[DFT (PBEsol)] Mo3Co3Ni2 [Pmm2], at the lattice parameters of Mo3Co3Pt2: mean distance to the nearest neighbour = 2.434 Å, mean distance from the Ni site to its 12 nearest neighbours = 2.673 Å
[r2SCAN meta-GGA] ZnPbH6 [R-3m], on the lattice of NiPbH6: mean distance to the nearest neighbour = 1.223 Å, mean distance from the Zn site to its 6 nearest neighbours = 1.976 Å
[r2SCAN meta-GGA] YSc2Al2N5 [R3m], -3% biaxial strain in the (0001) plane, other dimensions held: mean distance to the nearest neighbour = 2.142 Å, shortest distance from Al to its first shell of neighbours = 2.065 Å, longest distance from Al to its first shell of neighbours = 2.094 Å
[r2SCAN meta-GGA] W7Si [I4/mmm], at the lattice parameters of Ta7Si: mean distance to the nearest neighbour = 2.811 Å, mean distance from the W site to its 8 nearest neighbours = 2.834 Å
[DFT (PBEsol)] Hf3V2C3N2 [I4/mmm], on the lattice of Hf3Nb2C3N2: mean distance to the nearest neighbour = 2.134 Å, mean distance from the V site to its 6 nearest neighbours = 2.219 Å
[r2SCAN meta-GGA] BaSrCo4P8 [P4/mmm], +3% (001) biaxial strain, out-of-plane dimension fixed: mean distance to the nearest neighbour = 2.336 Å, shortest distance from Co to its first shell of neighbours = 2.191 Å, longest distance from Co to its first shell of neighbours = 2.205 Å
[r2SCAN+rVV10] HfWSe4 [P2/m], +2.25% (001) biaxial strain, out-of-plane dimension fixed: mean distance to the nearest neighbour = 2.594 Å, shortest distance from Hf to its first shell of neighbours = 2.654 Å, longest distance from Hf to its first shell of neighbours = 2.665 Å
[r2SCAN meta-GGA] NbAu2 [P6/mmm], +3% (0001) biaxial strain, out-of-plane dimension fixed: mean distance to the nearest neighbour = 2.748 Å, shortest distance from Nb to its first shell of neighbours = 2.748 Å, longest distance from Nb to its first shell of neighbours = 3.094 Å
[DFT (PBEsol)] ferric selenide [R-3], at the lattice parameters of Fe2S3: mean distance to the nearest neighbour = 2.241 Å, mean distance from the Se site to its 4 nearest neighbours = 2.293 Å
[r2SCAN meta-GGA] Cs2PtF5 [P4/mmm], at the lattice parameters of Fr2PtF5: mean distance to the nearest neighbour = 2.326 Å, mean distance from the Cs site to its 10 nearest neighbours = 3.217 Å
[r2SCAN meta-GGA] Fe6GaGe [P-6m2], -3% biaxial strain in the (0001) plane, other dimensions held: mean distance to the nearest neighbour = 2.450 Å, shortest distance from Ge to its first shell of neighbours = 2.508 Å, longest distance from Ge to its first shell of neighbours = 2.586 Å
[HSE06 hybrid DFT] Pb3HgZn3S7 [R3m], on the lattice of Cd3HgZn3S7: mean distance to the nearest neighbour = 2.398 Å, mean distance from the Pb site to its 4 nearest neighbours = 2.690 Å